Crystal, Functional, Remark, Result
Ba(110)/C-terminated Ti3AlC(001) interface, r²SCAN+rVV10, -, work of separation 1.67 J/m²; work of adhesion (at most twice the metal's surface energy) 0.80 J/m²; contact angle 0 degrees; spacing 2.63 Å
Ag(111) on VSi2(11−21) (C40 structure), r²SCAN+rVV10, -, work of separation 2.13 J/m²; work of adhesion (at most twice the metal's surface energy) 2.13 J/m²; contact angle 44 degrees; spacing 2.13 Å
R-3m Sr2NI(0001) on I41/a SrWO4(112), r²SCAN+rVV10, -, work of separation 0.24 J/m²; shortest distance across 3.34 Å; interface dipole -0.24 eV
film of Ba2BiSbO6(0001) on HfS2(0001), r²SCAN+rVV10, -, work of separation 0.31 J/m²; shortest distance across 3.23 Å; interface dipole -1.12 eV
film of ZnCO3(10-14) on GeSe(100), r²SCAN+rVV10, -, work of separation 0.35 J/m²; shortest distance across 2.83 Å; interface dipole 0.00 eV
Mo(110) on Pd2Si(10−11) (Fe2P structure), r²SCAN+rVV10, -, work of separation 3.67 J/m²; work of adhesion (at most twice the metal's surface energy) 3.67 J/m²; contact angle 85 degrees; spacing 1.93 Å
I4/mmm Ba4Sb2O(101) on Fm-3m BaTe(100), r²SCAN+rVV10, -, work of separation 0.54 J/m²; shortest distance across 3.38 Å; interface dipole -0.74 eV
film of PdCoO2(01-12) on CaO2(001), r²SCAN+rVV10, this method failed a lab check: work of separation, work of separation 0.86 J/m²
Al3Sc(111)/C49-structured TiSi2(111) interface, r²SCAN+rVV10, -, work of separation 2.19 J/m²; work of adhesion (at most twice the metal's surface energy) 2.19 J/m²; contact angle 63 degrees; spacing 1.85 Å
film of MgSe2(100) on InGaSb2(001) [zincblende (100)], r²SCAN+rVV10, -, work of separation 0.64 J/m²; shortest distance across 2.58 Å; interface dipole 0.12 eV
film of tetragonal PbTiO3(100) on RuTe2(100), r²SCAN+rVV10, -, work of separation 0.48 J/m²; shortest distance across 2.92 Å; interface dipole 0.26 eV
film of Hf3Ge(110) on rhombohedral LaAlO3(10-14), r²SCAN+rVV10, this method failed a lab check: work of separation, work of separation 2.55 J/m²